At the DFT-PBE level, the (1 0 0) surface plane of WRuO4 (space group Cmmm, #65) (thickness t = 13.6 Å) shows a density of states within about 0.2 eV of the Fermi level of 0.598 states/eV per atom.
Measurements on bulk ZnS (4H, P63mc) find a band gap of 3.85 eV. At the RPBE level, the (11-20) surface plane of 4H-ZnS (thickness t = 5.8 Å) shows a theoretical band gap of 3.14 eV.
Experiment gives NaF (Fm-3m) a band gap of 11.6 eV (NaCl structure). According to hybrid DFT (HSE06), rock-salt NaF (space group Fm-3m, #225) has a theoretical widest gap near the Fermi level of 8.432 eV and a theoretical gap between filled and empty levels of 8.432 eV.
At the optB88-vdW level, Cu3Au-type TaIr3 (remark: doubtful: it includes the strain energy of another functional's geometry) shows a formation energy of -0.70 eV per atom.
According to DFT-PBE, an arsenic atom occupying a silicon lattice site (site 3 of 11) in SnSi11 (space group Cm, #8) (1-in-33 replacement) has a lattice constant a of 17.08 Å, a lattice constant b of 3.941 Å, a lattice constant c of 7.893 Å, a mean distance from the doped site to its 4 nearest neighbours of 2.533 Å and a change in volume per atom of 0.001 %.
At the DFT (LDA) level, Sn8Sb4Br3Cl (space group R-3m, #166) shows an energy of mixing from Sn2SbCl and Sn2SbBr in the R-3m structure of 2.658 meV/atom.
At the RPBE level, Al3InSb4 (space group Pm-3m, #221) (remark: doubtful) shows a density of states within about 0.4 eV of the Fermi level of 0.507 states/eV per atom.
According to DFT-PBEsol, the (11-20) surface of delta′-NbN (space group P63/mmc) (8.9 Å film) has a surface energy of 2.91 J/m².
According to DFT (LDA), MoVSTe3 (space group P3m1) has a density of states within about 0.4 eV of the Fermi level of 0.485 states/eV per atom, a spin polarisation near the Fermi level of -21.29 % and a largest spin moment on one atom of 0.754 μB.
At the DFT (r2SCAN) level, a neutral vacant magnesium site in rock-salt MgS (54-atom host supercell, Mg-rich regime) shows a formation energy of 6.00 eV.
According to PET-OMat-S (machine-learned potential), Mn3InC (space group Pm-3m) has a volume of 12.0 Å³ per atom.
At the vdW-DF-cx level, a sheet of WMoSTe3 (space group Cm) (2 layers) (remark: doubtful) shows an electron affinity of 4.49 eV.
According to hybrid DFT (HSE06), NaLiV2O6 (space group C2/c, #15) has a theoretical band gap of 4.65 eV.
As measured, ZrTiO4 (Pbcn) has a formation enthalpy of -2024.1 kJ/mol (298 K). At the DFT-PBEsol level, ZrTiO4 (space group I41/a) shows a formation energy of -3.35 eV per atom.
According to PET-MAD-S 1.6 (machine-learned potential), MoSi3C4 (space group P3m1, #156) has a bulk modulus of 209 GPa.
According to DFT-PBE, α-Ge3N4 has a theoretical widest gap near the Fermi level of 2.248 eV and a theoretical gap between filled and empty levels of 2.248 eV.
According to DFT-PBEsol, S substituting for N (next to 1 Ge and 2 Si) in GeSiN2O (space group P21) (12.5% S) has a lattice constant a of 5.484 Å, a lattice constant b of 5.096 Å, a lattice constant c of 5.482 Å, a mean distance from the doped site to its 3 nearest neighbours of 2.236 Å and a change in volume per atom of 5.091 %.
According to PBE0, the (1 1 0) surface plane of CsLiCrO4 (space group F-43m, #216) (thickness t = 8.7 Å) (remark: doubtful) has a theoretical band gap of 4.26 eV.
As measured, Si3N4 (amorphous) has an electron affinity of 2 eV. According to PW91, the (0001) surface plane of β-Si3N4 (thickness t = 4.4 Å) has an electron affinity of 4.63 eV.
At the DFT-PBE level, a thin film exposing the (100) face of MnFeGe4 (slab thickness of about 9 Å) shows a net magnetic moment of 0.53 μB per atom.
According to DFT-PBE, the (11-20) surface plane of Al2AsSb (space group P3m1, #156) (thickness t = 8.4 Å) (remark: doubtful: it includes the strain energy of another functional's geometry) has a surface energy of 0.50 J/m².
At the DFT (LDA) level, Pb substituting for Ge (site 1 of 2) in PtPd3Ge2Si2 (space group Pm) (25% Pb) shows a lattice constant a of 5.691 Å, a lattice constant b of 3.576 Å, a lattice constant c of 6.165 Å, a mean distance from the doped site to its 8 nearest neighbours of 2.774 Å and a change in volume per atom of 4.276 %.
According to DFT (r2SCAN), a neutral vacant oxygen site (next to 1 Ir and 2 Ru) in RuIrO4 (space group P-42_1m, #113) (supercell of 24 atoms) has a density of states within about 0.4 eV of the Fermi level of 0.535 states/eV per atom.
According to r2SCAN+D3(BJ), Ga2Al2GeO8 (space group C2/m, #12) has a theoretical band gap of 3.79 eV.